First-principles data

| formula | case | theory | remark | E$_{seg}$ relative to a substitutional site in bulk W (negative if bound) [eV] |
|---|---|---|---|---|
| Ta in bcc W at the Σ = 3 symmetric tilt boundary, GB plane (112), rotation axis [1-10] | replacing W at the most open boundary site, coverage of one solute atom per 0.74 nm² | r²SCAN | this method missed its lab check | 0.02 |